DFT results

platinum ditelluride (PtTe₂), 2D sheet; HSEsol; ionization energy 5.23 eV